* GaAs, Ga-site Cu, in its lowest form at each charge: DFT-HSE06 double acceptor level (1-/2-) above E_v 0.50 eV, d(E_T − E_V)/dp, -1/-2 level 8 meV/GPa, pressure coefficient of E_C − ε(-1/-2) 109 meV/GPa [experimental value: GaAs (F-43m): defect level above the valence band 0.44 eV (for Cu, substitutional, double acceptor, second acceptor level (Cu2-))]
* a vacancy of Ge in free-standing monolayer GeSe (puckered): DFT-HSE06 (remark: the carrier is lower when delocalised; one charge is never the lowest in HSE06 (negative U); an unsure charge correction; such values missed their lab check) double donor level (2+/1+) above E_v -0.04 eV, double donor level (2+/1+) below E_c 1.94 eV, vacuum-referenced (+2/+1) charge transition level -5.15 eV
* rutile SnO₂ in P4₂/mnm, Sn-site Ag, in its lowest form at each charge: DFT-HSE06 (remark: not checked against measurements) donor level (1+/0) above E_v 0.89 eV, d(E_T − E_V)/dp, +1/0 level 16 meV/GPa, pressure coefficient of E_C − ε(+1/0) 39 meV/GPa
* GaN, Ga-site W, net spin 0 μB at charge +3 and 1 μB at charge +2: DFT-r2SCAN (remark: this method missed its lab check) triple donor level (3+/2+) above E_v 1.02 eV, triple donor level (3+/2+) below E_c 1.34 eV